Formula & Symmetry & Theory & 300 K electronic band gap with lattice vibrations treated in r²SCAN [eV] \\
\hline
LiGaS2 (lithium gallium sulfide) & Pna2_1 & HSE06's gap, shifted by Allen-Heine-Cardona theory (r2SCAN) and a learned potential's expansion (of a structure that only it relaxed) & 3.79 \\